DFT results

| Formula | Symmetry | Case | Method | VBM depth below vacuum [eV] |
|---|---|---|---|---|
| In5N2PAs2 | Imm2, orthorhombic | (100) face, d_slab = 7.8 Å | LDA | 5.19 |